Formula, Symmetry, Method, Result
Li₂IrIn, "F4̄3m, cubic", DFT (r2SCAN), mean Bader basin volume V_Bader of Li 3.4 Å3; mean Bader basin volume V_Bader of Ir 32.4 Å3; mean Bader basin volume V_Bader of In 22.2 Å3
Sr₂NiZn₆, "P3̄m1, trigonal", DFT (r2SCAN), ρ × λ (worst axis) 16.6 ×10⁻¹⁶ Ω m²
PbMg₃(CO₃)₄, "R32, rhombohedral", r2SCAN shifted to the HSE06 gap, ordinary refractive index at 589 nm 1.82; refractive index for 589 nm light polarised parallel to the c-axis 1.63
CaMgCu, P-62m, DFT (r2SCAN), reflectance trough wavelength 400 nm; reflectance at the local minimum of the reflection spectrum 54 %
CaPt₃AuB, "P6/mmm, hexagonal", DFT (r2SCAN), 450 nm reflectance 54 %; 550 nm reflectance 59 %; 633 nm reflectance 59 %; 650 nm reflectance 58 %
Hf₄C₃P, "R3̄m, rhombohedral", DFT (r2SCAN), 450 nm reflectance 41 %; 550 nm reflectance 40 %; 633 nm reflectance 41 %; 650 nm reflectance 43 %
Ba3Zr2TiO9, P-3m1, DFT (r2SCAN), Pugh ratio (K/G) 1.61; compressional wave velocity 7.06 km/s; v_t 4.12 km/s; average speed of sound 4.57 km/s; Debye temperature θ_D 563 K; minimum lattice thermal conductivity 1.5 W/(m K)
Ni₂SnGe, "P6̄m2, hexagonal", DFT (r2SCAN), Ni 3d partial density of states at the Fermi level per eV per Ni atom 0.49; Sn 5s partial density of states at the Fermi level per eV per Sn atom 0.053; Sn 5p partial density of states at the Fermi level per eV per Sn atom 0.32; Ge 4s partial density of states at the Fermi level per eV per Ge atom 0.049; Ge 4p partial density of states at the Fermi level per eV per Ge atom 0.41
TiW₂, "I4/mmm, tetragonal", DFT (r2SCAN), ρ × λ (worst axis) 13.7 ×10⁻¹⁶ Ω m²
Ba₂Ir₂GaSn₃, "Cm, monoclinic", DFT (r2SCAN), Ba 5d partial density of states at the Fermi level per eV per Ba atom 0.53; Ir 5d partial density of states at the Fermi level per eV per Ir atom 0.61; Ga 4s partial density of states at the Fermi level per eV per Ga atom 0.046; Ga 4p partial density of states at the Fermi level per eV per Ga atom 0.46; Sn 5s partial density of states at the Fermi level per eV per Sn atom 0.040; Sn 5p partial density of states at the Fermi level per eV per Sn atom 0.44
Sr3Ga8Al3, Immm, DFT (r2SCAN), mean atomic volume 21 A^3/atom
Cs2TiBr4, I4/mmm, hybrid DFT (HSE06), magnitude of the largest Ti magnetic moment within atomic spheres 1.63 μ_B